Computed values

crystal	symmetry	system	method	remark	result
TaMoIr2	Cmmm, #65	-	PBEsol+DMFT	-	largest screened d-shell local moment in the paramagnetic phase 0.123 μB; max. instantaneous d moment 1.760 μB; quasiparticle mass enhancement 1.049
Cu3Au-type Mn3Pt	-	-	LAK	-	net spin moment 3.03 μB per atom
magnesium boronitride (Mg3BN3)	P4/mmm, #123	+2.4% shear strain between [110] and [001]	PBEsol	-	lowest optical phonon frequency at Γ (imaginary shown as negative) 145.1 1/cm; average κ_L at 300 K 15.34 W/(m K); κ_lat ⊥ c at 300 K 17.55 W/(m K); κ_L along the c axis at 300 K 10.94 W/(m K); mean κ_lat of the monoisotopic crystal at T = 300 K 15.79 W/(m K)
ScAgTe2	P-421m	-	r²SCAN	-	mean atomic volume 26.9 Å^3/atom
Zr4GaSnC2	P-6m2, #187	-	PET-OMAD-S (machine-learned potential)	without LO-TO splitting	maximum zone-center phonon frequency (no LO-TO splitting) 576 1/cm
InAl3Sb3As	P3m1, #156	-	PET-OMat-S (machine-learned potential)	-	mean atomic volume 29.9 Å^3/atom
YNi6P4	P-6m2, #187	-	r2SCAN-L	-	N(E) within ~0.4 eV of E_F 0.536 states/eV per atom
NaCaAs	F-43m	-	PBEsol	without LO-TO splitting	maximum zone-center phonon frequency (no LO-TO splitting) 193 1/cm
Sr2HfAlO6	Fm-3m, #225	-	LDA	-	mean atomic volume 11.8 Å^3/atom
VMo2Co9	P-3m1, #164	-	SevenNet-l3i5 (machine-learned potential)	-	G_H 110.2 GPa; Young's modulus (Voigt–Reuss–Hill average) 291.7 GPa; highest Γ-point phonon frequency of the simulation cell 314.1 1/cm; mixing enthalpy with respect to Pm-3m VCo3 and Pm-3m MoCo3 4.158 meV atom⁻¹; ν_VRH 0.324; polycrystalline P-wave velocity 6.702 km/s
LiTaSe2	P-6m2, #187	-	PBEsol	-	theoretical lowest direct bandgap 1.524 eV
Li2MgCd	Fm-3m, #225	on the lattice of Li2MgIn	HSE12s	-	N(E) within ~0.2 eV of E_F 0.329 states/eV per atom; average electron speed at the Fermi level 10.77 10⁵ m/s